crystal	symmetry	functional	result
CaNi4O8	R-3m	r²SCAN+U+rVV10	density 4.37 g/cm³; energy above competing phases 46 meV/atom
La2NiGeO6	R-3	r2SCAN meta-GGA	density 7.16 g/cm³; energy above competing phases -3 meV/atom; cohesive energy 6.08 eV/atom
KMg6AlGe3O13(OH)F	P1	r2SCAN meta-GGA	density 3.50 g/cm³; energy above competing phases 34 meV/atom; cohesive energy 5.13 eV/atom
Pa5Co22Sn3	P3m1	r2SCAN meta-GGA	density 10.89 g/cm³; energy above competing phases 87 meV/atom; cohesive energy 4.94 eV/atom; states at Fermi level 0.67 per eV per atom